## MoOCl$_4$ on the (321) surface of molybdenum precovered with 7.2 CH$_3$ species per nm², 1.11 nm² cell
rev-vdW-DF2 results
remark: the layer rearranges into a higher form than its reference, and a lower one may exist; the search may have missed a lower arrangement of the layer
shortest bond from adsorbate Mo to surface Mo: 2.62 Å
shortest bond from adsorbate Cl to surface Mo: 2.47 Å
shortest bond from adsorbate O to surface Mo: 2.06 Å
longest Mo-Cl bond length within the adsorbate: 2.47 Å
Mo-O bond length within the adsorbate: 2.05 Å